DFT results

Formula & System & Method & Remark & Sheet deformation energy [eV] \\
\hline
one Al atom on suspended single-layer 1H-TaS$_2$ with two vertically aligned S vacancies, one per face & activated state for permeation through the membrane & rev-vdW-DF2 & - & 2.48 \\
Ag (single atom) / free-standing pristine 1L InSe & activated state for permeation through the membrane & r2SCAN+rVV10 & - & 0.94 \\
one Ni atom on free-standing graphene with a divacancy whose 4 rim atoms each carry one H & at the transition state for passing through & r2SCAN+rVV10 & - & 1.58 \\
single Ca adatom on a free-standing pristine 1H-NbS$_2$ monolayer & activated state for permeation through the membrane & rev-vdW-DF2 & - & 5.45 \\
one Sc atom on free-standing graphene with a single C vacancy whose 3 rim atoms are replaced by N & at the transition state for passing through & r2SCAN+rVV10 & an electronic state is unsure; the saddle is unconfirmed & 4.72 \\
one Cr atom on free-standing monolayer 1H-MoSe2 with two neighbouring empty Se columns & at the transition state for passing through & r2SCAN+rVV10 & - & 1.23 \\
one Re atom on free-standing monolayer h-BN with a single B vacancy whose 3 rim atoms are replaced by O & at the transition state for passing through & r2SCAN+rVV10 & the top is a crossing of two electronic states & 5.77 \\
single Zn adatom on a free-standing pristine 1H-WSe$_2$ monolayer & activated state for permeation through the membrane & r2SCAN+rVV10 & - & 6.42 \\
one Na atom on free-standing pristine monolayer 1H-MoTe2 & at the transition state for passing through & r2SCAN+rVV10 & - & 4.06 \\
one Co atom on free-standing monolayer 1H-WS2 with a vacancy of one W and three of its S neighbours (cut from the upper face) & at the transition state for passing through & r2SCAN+rVV10 & - & 1.31 \\
lone Zr atom on a substrate-free h-BN monolayer having a single vacancy at an B site & activated state for permeation through the membrane & r2SCAN+rVV10 & - & 1.74 \\
Ga/1H-NbS$_2$ monolayer with one upper-face S monovacancy (one Ga atom, no substrate) & activated state for permeation through the membrane & rev-vdW-DF2 & - & 4.06 \\
single Au adatom on a free-standing pristine 1H-MoTe$_2$ monolayer & activated state for permeation through the membrane & r2SCAN+rVV10 & - & 4.09 \\
one Ag atom on free-standing monolayer 1H-MoS2 with O in place of both S atoms of one column & at the transition state for passing through & r2SCAN+rVV10 & - & 7.33 \\
single W atom on freestanding pristine monolayer 1T-PtS$_2$ & activated state for permeation through the membrane & r2SCAN+rVV10 & - & 6.34 \\
Ir single atom on defective free-standing 1H-WS$_2$ monolayer with one missing W atom & activated state for permeation through the membrane & r2SCAN+rVV10 & a lower path may be missing & 0.29 \\